Calculated properties

Within r²SCAN+rVV10, the (10-1) surface of Sb2AsS2 (C2/m) (ending in S over Sb and As, from the bulk band edges) is found to have an ionization energy of 5.0 eV.

An indium substitutional on tin paired with a nitrogen substitutional on oxygen in rutile O<sub>2</sub>Sn (#136) was studied in DFT-HSE06 (remark: In_Sn–N_O(+4) may not be converged), where its (4+/3+) defect level above the top of the valence band equals 1.18 eV and its (4+/3+) defect level below the bottom of the conduction band equals 1.66 eV.